Relaxed structures from a DFT study of Si on Al's site at the Al core of the 30° Shockley partial in AlAs (F-43m)

They can include metastable forms and reference structures, such as a clean host or a free molecule. Learned potentials proposed many of the starting structures, and made any amorphous part.

The defect in the dipole's cell (Al287As288Si, charge +2, net moment 1 μB), relaxed in r2SCAN:
576
Lattice="21.4726 -19.6914 0.9582 20.3661 19.6914 -0.876 0 0 16.0645" pbc="T T T"
As 12.512 9.417 -0.377
Al 14.848 10.23 -0.259
Al 28.767 10.236 -0.311
As 17.215 6.143 -0.205
As 24.182 6.135 -0.173
Al 19.538 6.953 -0.172
Al 26.487 6.955 -0.227
As 19.512 9.411 -0.187
As 26.463 9.407 -0.232
Al 21.831 10.224 -0.181
As 14.873 12.701 -0.238
Al 17.21 13.508 -0.158
Al 24.148 13.499 -0.176
As 21.942 2.856 -0.091
Al 17.283 3.688 -0.138
Al 24.245 3.681 -0.115
As 21.834 12.683 -0.146
As 17.272 15.972 -0.071
As 24.169 15.957 -0.1
Al 15.238 0.416 0.039
Al 22.068 0.402 0.034
Al 19.61 16.805 -0.046
As 12.993 -0.461 0.126
Al 26.918 -2.866 0.229
Al 13.016 -2.924 0.281
As 29.343 -6.952 0.384
As 31.697 -3.598 0.377
Al 10.744 -6.308 0.465
Al 31.67 -6.099 0.475
As 10.779 -3.898 0.471
As 8.402 -7.016 0.594
Al 6.103 -2.903 0.712
Al 34.053 -2.856 0.819
As 6.146 -0.43 0.851
Al 3.908 0.443 0.958
As 41.262 -0.421 1.057
Al 38.966 0.417 1.116
As 34.257 -0.399 1.217
As 4.235 2.886 1.207
Al 6.597 3.684 1.273
As 6.653 6.146 1.374
Al 34.578 3.783 1.481
As 34.594 6.218 1.514
Al 8.999 6.93 1.554
Al 29.956 6.997 1.65
Al 11.345 10.255 1.609
As 11.439 2.818 1.664
As 32.264 3.038 1.673
As 13.705 6.139 1.708
As 29.944 9.441 1.671
As 9.595 -0.616 1.756
Al 13.762 3.679 1.784
Al 27.702 3.699 1.835
As 20.704 6.135 1.844
As 27.662 6.149 1.771
Al 16.036 6.956 1.789
Al 23.018 6.951 1.835
As 16.019 9.419 1.763
As 22.991 9.406 1.823
Al 18.348 10.229 1.819
Al 25.304 10.221 1.784
As 25.298 12.675 1.815
As 18.456 2.862 1.892
As 25.415 2.859 1.895
Al 20.771 3.679 1.905
As 18.362 12.691 1.853
Al 20.687 13.509 1.871
Al 23.058 16.804 1.935
As 23.27 -0.421 2.037
As 30.129 -0.424 2.002
Al 25.572 0.407 2.003
As 20.737 15.971 1.956
As 16.307 -0.415 2.102
Al 11.785 0.403 2.054
Al 18.609 0.41 2.056
Al 32.27 0.671 2.131
As 18.761 -16.815 2.205
Al 21.082 -15.983 2.167
As 21.145 -13.524 2.246
As 21.086 -3.689 2.181
Al 16.439 -2.871 2.21
Al 23.401 -2.876 2.184
Al 16.542 -12.676 2.308
Al 23.471 -12.706 2.255
As 16.536 -10.226 2.332
As 23.494 -10.245 2.283
Al 18.852 -9.414 2.286
Al 25.822 -9.433 2.327
As 18.827 -6.959 2.268
As 25.816 -6.969 2.299
Al 21.144 -6.146 2.251
As 14.141 -3.707 2.308
As 28.107 -3.687 2.278
Al 30.433 -2.863 2.328
Al 14.183 -6.165 2.35
Al 28.143 -6.155 2.369
Al 9.565 -3.017 2.397
As 30.494 -10.28 2.468
Al 11.896 -9.449 2.463
As 11.882 -7.005 2.496
As 32.839 -6.951 2.514
Al 7.241 -6.208 2.614
Al 35.184 -6.173 2.724
As 7.254 -3.758 2.669
Al 7.498 0.413 2.737
As 35.242 -3.706 2.811
Al 37.599 -2.895 2.906
As 2.83 -0.423 2.973
Al 0.539 0.421 3.03
As 37.819 -0.436 3.112
Al 35.55 0.41 3.2
As 7.818 2.823 3.266
As 35.683 2.875 3.444
Al 33.438 7.011 3.543
Al 10.188 3.589 3.606
As 10.18 6.074 3.591
As 12.512 9.415 3.641
Al 31.103 3.847 3.685
As 31.106 6.265 3.665
Al 12.51 6.936 3.694
Al 28.782 10.238 3.698
As 14.942 2.856 3.831
As 28.865 2.876 3.836
As 17.209 6.136 3.811
As 24.191 6.136 3.84
Al 19.534 6.95 3.845
Al 26.496 6.965 3.786
As 19.513 9.41 3.828
As 26.471 9.417 3.781
Al 14.846 10.23 3.763
Al 21.834 10.228 3.835
As 14.867 12.7 3.789
Al 24.163 13.51 3.839
As 21.946 2.858 3.921
Al 17.273 3.677 3.882
Al 24.247 3.681 3.898
As 21.845 12.689 3.868
Al 17.203 13.507 3.864
As 24.216 15.974 3.913
Al 22.1 0.404 4.036
Al 28.954 0.415 3.998
As 17.256 15.97 3.959
Al 19.591 16.801 3.977
As 19.802 -0.418 4.055
As 26.682 -0.429 4.054
Al 15.084 0.408 4.077
As 22.219 -16.811 4.171
Al 17.626 -15.978 4.231
Al 24.554 -15.984 4.18
As 17.611 -3.694 4.214
As 24.577 -3.699 4.216
Al 19.917 -2.873 4.18
As 12.747 -0.429 4.19
As 17.676 -13.52 4.301
As 24.626 -13.524 4.266
Al 19.994 -12.699 4.263
Al 26.961 -12.713 4.331
As 20.005 -10.24 4.291
As 26.994 -10.246 4.348
Al 22.326 -9.425 4.288
As 15.357 -6.972 4.342
As 22.309 -6.966 4.268
Al 24.632 -6.158 4.293
Al 17.666 -6.149 4.278
Al 12.958 -2.883 4.301
Al 26.895 -2.88 4.253
As 13.072 -10.246 4.442
Al 15.38 -9.422 4.353
As 29.341 -6.956 4.401
As 31.701 -3.612 4.394
Al 29.329 -9.436 4.453
Al 10.69 -6.149 4.488
Al 31.671 -6.109 4.493
As 10.646 -3.66 4.501
As 8.398 -7.001 4.607
Al 6.174 -2.901 4.722
Al 34.068 -2.881 4.815
As 6.429 -0.434 4.817
Al 4.088 0.412 4.943
As 41.202 -0.425 5.096
Al 32.231 0.674 5.099
As 34.371 -0.437 5.197
Al 38.914 0.419 5.168
As 4.265 2.868 5.213
Al 6.614 3.673 5.272
As 6.662 6.138 5.378
Al 34.584 3.773 5.471
As 34.595 6.211 5.53
Al 9.004 6.929 5.564
Al 11.345 10.256 5.626
As 11.395 2.788 5.705
As 32.275 3.023 5.65
As 13.693 6.119 5.728
Al 29.945 7.018 5.696
As 29.939 9.456 5.7
Al 13.739 3.653 5.81
Al 27.69 3.705 5.832
As 27.655 6.156 5.79
Al 16.028 6.944 5.805
Al 23.021 6.949 5.848
As 16.017 9.409 5.779
As 22.991 9.404 5.838
Al 18.347 10.223 5.834
Al 25.303 10.217 5.8
As 25.294 12.669 5.835
As 18.461 2.862 5.905
As 25.404 2.859 5.913
Al 20.775 3.678 5.919
As 20.707 6.134 5.858
As 18.366 12.685 5.866
Al 20.69 13.507 5.883
Al 23.065 16.807 5.936
As 30.226 -0.389 5.987
Al 18.625 0.409 6.037
Al 25.525 0.406 6.048
As 20.744 15.969 5.963
As 16.328 -0.421 6.054
As 23.235 -0.426 6.073
As 18.747 -16.814 6.228
Al 21.071 -15.982 6.189
As 21.077 -3.693 6.204
Al 16.441 -2.876 6.209
Al 23.391 -2.88 6.205
As 21.141 -13.523 6.264
Al 16.541 -12.678 6.324
Al 23.465 -12.7 6.273
As 23.492 -10.24 6.299
Al 18.85 -9.417 6.305
Al 25.821 -9.43 6.345
As 18.823 -6.962 6.291
As 25.818 -6.965 6.315
Al 21.139 -6.15 6.271
As 14.143 -3.714 6.285
As 28.116 -3.678 6.291
Al 30.442 -2.837 6.332
Al 11.657 0.389 6.272
As 16.535 -10.228 6.354
Al 11.895 -9.45 6.45
As 11.884 -7.007 6.443
Al 14.187 -6.169 6.35
Al 28.146 -6.148 6.385
As 30.496 -10.282 6.483
As 32.836 -6.951 6.535
Al 7.237 -6.222 6.64
Al 9.537 -3.014 6.634
Al 35.175 -6.159 6.749
As 7.232 -3.776 6.722
As 35.218 -3.685 6.851
Al 37.575 -2.881 6.932
As 2.862 -0.417 6.92
Al 0.566 0.42 7.002
Al 7.365 0.437 6.959
As 37.718 -0.415 7.161
As 9.539 -0.607 7.256
Al 35.425 0.46 7.292
As 7.779 2.857 7.303
As 35.655 2.905 7.472
Al 10.165 3.606 7.636
As 10.172 6.086 7.61
Al 33.43 7.014 7.556
Al 31.101 3.758 7.691
As 31.119 6.202 7.675
Al 12.507 6.938 7.71
As 12.513 9.416 7.656
Al 28.768 10.236 7.721
As 14.966 2.858 7.844
As 28.841 2.89 7.842
As 17.216 6.142 7.827
Al 26.487 6.957 7.806
As 19.513 9.409 7.845
As 26.463 9.408 7.8
Al 14.848 10.23 7.776
As 14.873 12.7 7.799
As 21.94 2.855 7.942
Al 17.284 3.687 7.894
Al 24.243 3.68 7.918
As 24.182 6.134 7.859
Al 19.539 6.952 7.86
Al 21.833 10.223 7.851
As 21.835 12.682 7.885
Al 17.21 13.507 7.875
Al 24.149 13.498 7.856
As 24.17 15.956 7.931
As 26.727 -0.419 8.049
Al 29.007 0.451 7.957
As 17.272 15.971 7.961
Al 19.608 16.805 7.987
As 19.76 -0.417 8.081
Al 15.24 0.416 8.071
Al 22.065 0.401 8.065
As 22.23 -16.813 8.178
Al 24.564 -15.986 8.184
As 17.591 -3.689 8.233
As 24.58 -3.695 8.23
Al 19.901 -2.871 8.199
As 12.995 -0.461 8.158
Al 17.613 -15.979 8.253
As 17.672 -13.521 8.319
As 24.63 -13.527 8.274
Al 19.991 -12.7 8.281
Al 26.966 -12.723 8.34
As 20.006 -10.242 8.308
Al 22.327 -9.426 8.306
As 22.311 -6.967 8.284
Al 24.633 -6.155 8.308
Al 17.654 -6.146 8.297
Al 13.017 -2.924 8.313
Al 26.898 -2.873 8.261
As 26.995 -10.254 8.362
Al 15.368 -9.419 8.37
As 15.34 -6.965 8.362
As 29.338 -6.96 8.417
As 31.685 -3.607 8.411
As 13.051 -10.228 8.458
Al 29.329 -9.44 8.468
Al 10.745 -6.308 8.498
Al 31.665 -6.102 8.509
As 10.78 -3.897 8.503
As 8.403 -7.016 8.626
Al 6.104 -2.904 8.743
Al 34.035 -2.833 8.859
As 6.147 -0.431 8.883
Al 3.909 0.442 8.989
As 41.253 -0.421 9.091
Al 38.953 0.415 9.152
As 4.236 2.885 9.239
As 34.182 -0.374 9.272
Al 6.598 3.684 9.306
As 6.654 6.146 9.406
Al 34.554 3.77 9.51
As 34.589 6.209 9.544
Al 9 6.93 9.587
Al 11.346 10.255 9.641
As 11.44 2.818 9.697
As 32.244 3.02 9.695
As 13.706 6.138 9.741
Al 29.95 7.01 9.692
As 29.941 9.451 9.71
As 9.596 -0.616 9.788
Al 13.763 3.678 9.816
As 27.658 6.153 9.807
Al 16.037 6.955 9.821
As 16.02 9.417 9.796
Al 25.304 10.221 9.817
As 25.299 12.675 9.848
As 18.456 2.862 9.926
As 25.41 2.859 9.931
Al 20.771 3.678 9.939
Al 27.698 3.701 9.864
As 20.705 6.134 9.877
Al 23.019 6.95 9.868
As 22.991 9.406 9.856
Al 18.349 10.228 9.85
As 18.364 12.69 9.884
Al 20.689 13.508 9.903
As 30.081 -0.433 9.99
Al 25.551 0.406 10.046
As 20.739 15.97 9.987
Al 23.06 16.803 9.966
As 16.308 -0.415 10.135
As 23.254 -0.424 10.077
Al 11.786 0.403 10.086
Al 18.611 0.41 10.09
As 18.758 -16.818 10.235
Al 21.08 -15.985 10.199
As 21.081 -3.692 10.215
Al 16.44 -2.871 10.243
Al 23.395 -2.878 10.219
As 21.143 -13.526 10.279
Al 16.536 -12.68 10.339
Al 23.469 -12.708 10.288
As 23.491 -10.247 10.316
Al 18.85 -9.417 10.318
As 18.825 -6.962 10.301
As 25.81 -6.974 10.331
Al 21.141 -6.148 10.284
As 14.141 -3.706 10.341
As 28.091 -3.696 10.307
Al 30.408 -2.853 10.344
Al 32.191 0.676 10.332
As 16.534 -10.23 10.364
Al 25.819 -9.436 10.359
Al 14.183 -6.164 10.383
Al 28.137 -6.16 10.4
Al 9.565 -3.016 10.429
As 30.495 -10.28 10.502
Al 11.895 -9.447 10.497
As 11.882 -7.003 10.53
As 32.841 -6.952 10.545
Al 7.241 -6.208 10.647
As 7.255 -3.758 10.701
Al 35.182 -6.164 10.758
As 35.238 -3.691 10.844
Al 7.499 0.413 10.769
Al 37.599 -2.896 10.938
As 2.832 -0.423 11.003
Al 0.541 0.421 11.059
As 37.806 -0.438 11.153
Al 35.53 0.396 11.229
As 7.818 2.823 11.299
As 35.684 2.865 11.464
Al 10.188 3.589 11.639
As 10.181 6.074 11.624
Al 33.437 7.008 11.571
Al 31.108 3.85 11.697
As 31.106 6.267 11.704
Al 12.51 6.936 11.726
As 12.513 9.415 11.673
Al 28.779 10.242 11.735
As 17.209 6.135 11.844
Al 26.494 6.966 11.82
As 26.47 9.418 11.816
Al 14.847 10.23 11.793
As 14.869 12.701 11.816
As 14.942 2.856 11.864
As 28.87 2.877 11.862
Al 17.273 3.676 11.915
Al 24.248 3.682 11.933
As 24.189 6.137 11.875
Al 19.534 6.95 11.877
As 19.513 9.41 11.86
Al 21.834 10.227 11.867
As 21.845 12.689 11.9
Al 17.206 13.505 11.895
Al 24.163 13.51 11.871
As 24.217 15.974 11.945
Al 28.953 0.411 11.992
As 21.946 2.858 11.957
As 17.261 15.968 11.988
Al 19.595 16.801 12.007
As 19.802 -0.418 12.092
As 26.681 -0.426 12.093
Al 15.084 0.408 12.109
Al 22.099 0.405 12.078
As 22.221 -16.811 12.202
Al 24.555 -15.983 12.212
As 17.61 -3.695 12.247
Al 19.916 -2.873 12.215
As 12.747 -0.429 12.223
Al 17.625 -15.98 12.258
As 17.673 -13.522 12.331
As 24.627 -13.523 12.298
Al 19.992 -12.699 12.295
As 20.004 -10.241 12.324
Al 22.326 -9.425 12.32
As 22.309 -6.966 12.301
Al 17.666 -6.15 12.312
Al 24.633 -6.156 12.326
As 24.577 -3.697 12.25
Al 12.958 -2.883 12.334
Al 26.895 -2.875 12.283
Al 26.962 -12.711 12.363
As 26.996 -10.244 12.38
Al 15.38 -9.423 12.384
As 15.357 -6.973 12.375
As 29.344 -6.951 12.431
As 31.702 -3.606 12.405
As 13.072 -10.248 12.475
Al 29.33 -9.433 12.486
Al 10.69 -6.148 12.522
Al 31.674 -6.105 12.52
As 10.646 -3.659 12.534
As 8.396 -6.998 12.642
Al 6.174 -2.9 12.754
Al 34.057 -2.862 12.843
As 6.43 -0.434 12.848
Si 32.26 0.691 12.891
Al 4.09 0.413 12.974
As 41.208 -0.425 13.124
Al 38.923 0.423 13.192
As 4.265 2.869 13.245
As 34.331 -0.392 13.277
Al 6.615 3.674 13.304
As 6.663 6.139 13.41
Al 34.599 3.753 13.49
As 34.587 6.194 13.558
Al 9.004 6.931 13.596
As 11.395 2.788 13.738
As 32.289 2.951 13.651
Al 29.945 7.016 13.729
As 29.94 9.455 13.735
Al 11.347 10.259 13.657
Al 13.739 3.653 13.842
As 13.693 6.12 13.761
As 27.656 6.154 13.823
Al 16.028 6.944 13.837
As 16.017 9.409 13.81
Al 25.302 10.218 13.833
As 18.461 2.862 13.938
As 25.41 2.861 13.948
Al 27.698 3.702 13.857
As 20.706 6.134 13.891
Al 23.02 6.95 13.881
As 22.989 9.405 13.871
Al 18.347 10.223 13.866
As 18.366 12.685 13.898
As 25.293 12.67 13.868
Al 20.691 13.507 13.915
As 30.329 -0.335 13.955
Al 20.774 3.679 13.953
As 20.745 15.969 13.994
Al 23.066 16.808 13.968
As 16.327 -0.421 14.087
As 23.248 -0.423 14.112
Al 18.623 0.409 14.072
Al 25.541 0.408 14.089
Al 21.074 -15.978 14.219
As 21.081 -3.692 14.238
Al 16.44 -2.876 14.242
Al 23.395 -2.878 14.24
As 18.75 -16.81 14.256
As 21.143 -13.52 14.295
Al 23.469 -12.695 14.305
As 23.498 -10.234 14.331
Al 18.849 -9.419 14.337
As 18.823 -6.963 14.323
As 25.831 -6.951 14.347
Al 21.14 -6.149 14.304
As 14.142 -3.714 14.318
As 28.144 -3.646 14.318
Al 30.483 -2.811 14.349
Al 11.656 0.389 14.305
Al 16.537 -12.686 14.354
As 16.532 -10.235 14.386
Al 25.828 -9.42 14.377
Al 14.187 -6.169 14.383
Al 28.162 -6.128 14.415
As 30.497 -10.279 14.515
Al 11.895 -9.451 14.481
As 11.884 -7.008 14.476
As 32.839 -6.946 14.563
Al 7.235 -6.219 14.674
Al 9.536 -3.013 14.667
Al 35.179 -6.157 14.773
As 7.231 -3.774 14.755
As 35.226 -3.678 14.866
Al 37.586 -2.881 14.96
As 2.865 -0.416 14.951
Al 0.571 0.422 15.031
Al 7.364 0.438 14.992
As 37.739 -0.416 15.184
As 9.538 -0.607 15.289
Al 35.462 0.476 15.321
As 7.779 2.857 15.336
As 35.668 2.916 15.505
As 10.172 6.087 15.642
Al 33.435 7.011 15.585
Al 10.165 3.607 15.669
Al 31.121 3.726 15.71
As 31.132 6.177 15.693
Al 12.507 6.939 15.742
As 14.965 2.859 15.877
As 28.854 2.894 15.874
Al 29.085 0.467 15.983
As 19.762 -0.416 16.113
As 26.788 -0.41 16.075
As 22.23 -16.811 16.209
Al 24.565 -15.984 16.216
Al 19.902 -2.87 16.231
Al 17.626 -15.972 16.284
As 24.631 -13.524 16.305
Al 19.995 -12.696 16.312
As 20.01 -10.238 16.34
Al 22.331 -9.421 16.337
As 22.318 -6.961 16.316
Al 17.654 -6.146 16.329
Al 24.642 -6.148 16.34
As 17.592 -3.689 16.265
As 24.596 -3.686 16.262
As 17.675 -13.516 16.351
Al 26.968 -12.72 16.372
As 26.998 -10.25 16.394
Al 15.369 -9.42 16.401
As 15.34 -6.966 16.394
As 13.052 -10.232 16.489
Al 29.331 -9.435 16.499
